DFT results

We ran MACE-MPA-0 (machine-learned potential) on Pd3PtSe8 (space group R-3) and found that its ΔH_mix relative to PdSe2 (Pa-3) and PtSe2 (Pa-3) is -2.916 meV/atom.